First-principles data

## BaZnGe3 (space group I4mm), Au substituting for Zn, 1 in 5
r²SCAN results
lattice constant a: 4.731 Å
c-axis length: 10.10 Å
average of the 5 shortest interatomic distances from the doping site: 2.642 Å
relative change in mean atomic volume: 0.267 %

## trigonal Cl2 Lu2 Sn1 (space group P-3m1), freestanding sheet, 2-layer
r²SCAN+D3(BJ) results
cleaving energy: 0.3 J/m2

## B1 InP
r²SCAN results
electronic DOS in a window of about ±0.4 eV centered on the Fermi energy: 0.454 states/eV per atom

## rhombohedral Co1 Fe1 Sb2 Ti2 (space group R3m)
PBEsol+DMFT results
calculated band gap Eg: 0.0 eV